Computed values

Q: What does HSE06+D3(BJ) give for AgGeSeS2 in C2/m (-1.5% biaxial strain in the (001) plane)?
A: The mean atomic volume is 21.6 Å^3/atom.

Q: What does TM give for Ta$_2$NbHfN$_4$ in Pmm2?
A: The mean atomic volume is 11.0 Å^3/atom.

Q: What does SevenNet-0 (machine-learned potential) give for Zr$_2$Ta$_2$CN in P2/m?
A: The lowest zone-center optical phonon frequency (negative if imaginary) is 98.43 1/cm.

Task: estimate the PBEsol result for Ca$_4$SbCl$_5$ in Immm.
Answer: transverse acoustic velocity v$_T$ in polycrystalline form 2.117 km s⁻¹ and Debye temperature from elastic constants 235.0 K

Task: estimate the SevenNet-0 (machine-learned potential) result for SrZn$_2$Al$_2$ in I4/mmm.
Answer: E$_{form}$ -0.31 eV per atom

Q: What does HSE06 give for KAsF$_4$ in C2 (biaxially strained by -0.75% in the (001) plane)?
A: The computed electronic band gap is 6.32 eV.

Task: estimate the LDA result for LaAuOS in Cmme.
Answer: reciprocal of the direction-averaged inverse hole effective mass 0.253 m_e, shear modulus (VRH average) 36.84 GPa, E$_{Hill}$ 97.73 GPa, isotropic Poisson ratio (VRH) 0.327 and longitudinal wave speed c$_L$ in a polycrystal 4.051 km s⁻¹

Task: estimate the evGW@r2SCAN result for GaPOS3 in P1 (+2.4% uniaxial strain along [001]).
Answer: computed electronic band gap 5.45 eV

Q: What does PET-OMAD-S (machine-learned potential) give for In4Al3P6As in R3m?
A: The c$_{44}$ is 28.92 GPa, the isotropic Poisson ratio (VRH) is 0.293, the empirical Vickers hardness estimate is 5.069 GPa, the longitudinal wave speed c$_L$ in a polycrystal is 5.338 km s⁻¹, the transverse acoustic velocity v$_T$ in polycrystalline form is 2.886 km s⁻¹ and the Debye temperature from elastic constants is 334.4 K.

Task: estimate the MACE-MPA-0 (machine-learned potential) result for WTaNbAl$_9$ in Fmm2.
Answer: mean atomic volume 15.0 Å^3/atom

Task: estimate the r²SCAN result for Ti$_3$Co$_2$Cu in P4/mmm.
Answer: lattice parameter along the a axis 3.015 Å, lattice parameter c 9.050 Å, ρ 6.560 g/cm^3, nearest-neighbor distance averaged over all atoms 2.599 Å, d$_{min}$(Co–first shell) 2.585 Å and d$_{max}$ from Co to its first coordination shell 2.609 Å

Q: What does HLE17 give for Zn$_2$MnI$_6$ in P$\bar{3}$1m?
A: The magnetic moment is 0.55 μ_B/atom.